At the r2SCAN+rVV10 level, CrSCl (Pmmn) shows a bulk modulus of 37 GPa.